Calculated properties

With HSE06 on r²SCAN+rVV10 geometries, we obtain for rutile-phase TiO₂ containing 2 Y in place of Ti and 1 vacant O site per 8 formula units (lowest-energy configuration found, (110) film under 0% biaxial strain, space group Imm2) (remark: not checked against measurements; for one orientation of the dopants) a calculated band gap of 4.18 eV.
Calculations on layered hexagonal (held flat) Al0.75Sc0.25N with Si on 18.8% of the cation sites and compensating vacancies on 6.25% of the cation sites (stress-free, one quasi-random Al24Sc12Si9N48 cell) with HSE06 on r²SCAN+rVV10 geometries (remark: this method missed its lab check) yield a calculated band gap (counting any defect levels) of 3.15 eV.
With PBEsol, we obtain for tetragonal HfO₂:Ce (P42/nmc, Ce at 6.25% of cations) (-1% biaxial strain relative to the polar phase's (001) plane, lowest-energy orientation for this phase, one Hf₃₀Ce₂O₆₄ SQS cell) (remark: not checked against measurements) a calculated band gap (counting any defect levels) of 2.44 eV.
Calculations on a coherent rutile TiO₂/ZrO₂ multilayer with periodic (001) stacking (fully relaxed I4̄ cell, repeat of 2 + 2 cation layers) with PBEsol (remark: not checked against measurements) yield a calculated band gap of 2.43 eV.
With r²SCAN+rVV10, we obtain for polar orthorhombic (Pca21) ZrO2 with Se on 6.25% of the anion sites (stress-free, Zr32O60Se4 cell) (remark: not checked against measurements) a calculated band gap (counting any defect levels) of 2.51 eV.
With PBEsol, we obtain for La,Sc-codoped t-Hf₀.₅Zr₀.₅O₂ (P42/nmc) with 6.25% La and 6.25% Sc on the cation sublattice and 3.12% of O sites vacant for charge compensation (unstressed, disorder represented by a single Hf₁₄Zr₁₄La₂Sc₂O₆₂ quasirandom cell) (remark: not checked against measurements) a calculated band gap (counting any defect levels) of 3.92 eV.
With HSE06 on r²SCAN+rVV10 geometries, we obtain for cation-codoped polar orthorhombic HfO₂ containing Lu (6.25% of cation sites) and Ta (6.25% of cation sites) (stress-free, single Hf₂₈Lu₂Ta₂O₆₄ special quasirandom structure, collective polarization reversal through the Pbcm intermediate with oxygen crossing the cation planes) a calculated band gap (at the transition state) of 5.29 eV.
Calculations on rutile-type TiO₂ with 3 Si substituted for Ti per 8 formula units (one quasirandom arrangement, vanishing stress tensor, sp. gr. P1̄) with PBEsol (remark: not checked against measurements; functionals give different space groups) yield a calculated band gap of 1.85 eV.
With r²SCAN, we obtain for HfO₂:Sr (6.25 cat%) in the monoclinic P21/c phase with compensating V_O on 3.12% of sites (-2% biaxial strain relative to the polar phase's (001) plane, lowest-energy orientation for this phase, one Hf₃₀Sr₂O₆₂ SQS cell) (remark: not checked against measurements) a calculated band gap (counting any defect levels) of 4.10 eV.
Calculations on t-Hf₀.₅Zr₀.₅O₂:Ga (P42/nmc) with 6.25% Ga on the cation sublattice and 1.56% charge-compensating V_O on the O sublattice (-1% biaxial strain relative to the polar phase's (111) plane, lowest-energy orientation for this phase, one Hf₁₅Zr₁₅Ga₂O₆₃ SQS cell) with LDA (remark: not checked against measurements; the tetragonal cell is distorted, and is tetragonal only on average) yield a calculated band gap (counting any defect levels) of 4.10 eV.
Calculations on ZrO₂ with the tetragonal P42/nmc structure (coherent with the (111) plane of the polar phase at -3% biaxial strain, in its own most stable orientation) with HSE06 on r²SCAN+rVV10 geometries (remark: not checked against measurements; the tetragonal cell is distorted, and is tetragonal only on average) yield a calculated band gap of 5.86 eV.
Calculations on Ce-substituted Pca2₁ Hf₀.₅Zr₀.₅O₂, 6.25% of cation sites ((111)-oriented film at 0% epitaxial strain, biaxial, one Hf₁₅Zr₁₅Ce₂O₆₄ special quasirandom structure, uniform switching through the Pbcm phase, oxygen ions passing through the cation planes) with HSE06 on r²SCAN+rVV10 geometries yield a calculated band gap (at the transition state) of 3.96 eV.